Task: estimate the LDA result for CdBeSi2As4 (I-4) (remark: doubtful).
Answer: mean electron effective mass 0.24 electron masses

Q: What does BLYP give for PbRhZrLi (F-43m)?
A: The mean electron effective mass is 2.41 electron masses.

Q: What does r²SCAN give for Pt2SnS6 (C2/m)?
A: The mean electron effective mass is 0.62 electron masses.

Q: What does r2SCAN+SOC give for HgMgTe2 (Pmn2_1)?
A: The mean electron effective mass is 0.10 electron masses.

Q: What does HSE12s+SOC give for ZnHg3PbS5 (R3m)?
A: The mean electron effective mass is 0.15 electron masses.

Q: What does PBEsol give for Ba3B2Sn3O12 (P-62m)?
A: The mean electron effective mass is 0.44 electron masses.

Task: estimate the PBEsol result for HgLiFrTeSe (C222_1).
Answer: mean electron effective mass 0.10 electron masses

Q: What does r²SCAN give for Zr3HfO8 (Pm)?
A: The mean electron effective mass is 1.11 electron masses.

Q: What does TASK give for Al6GaBN8 (F-43m)?
A: The mean electron effective mass is 0.42 electron masses.

Q: What does r²SCAN give for Cd6ZrO8 (Fm-3m)?
A: The mean electron effective mass is 0.21 electron masses.

Q: What does PBEsol give for TlAgSiSe4 (I-4)?
A: The mean electron effective mass is 0.08 electron masses.

Q: What does PBEsol give for BaAu2HfSe3S (P1)?
A: The mean electron effective mass is 0.58 electron masses.